Simulation summary

Al2AgAsSe2 [I-4m2, tetragonal]
functional: GGA-PBEsol
me*: 0.13 m₀